Calculated properties

formula  symmetry  system  method  result
CoPtNi2Al4  P4mm  (110) surface, 4.1 Å film  PBEsol+SOC  work function 4.9 eV
monoclinic Fe5Sn (010) surface  C2/m  8.2 Å film  GGA-PBEsol  density of states within about 0.2 eV of the Fermi level 0.896 states/eV per atom; spin polarisation near the Fermi level -33.05 %; largest spin moment on one atom 2.664 μB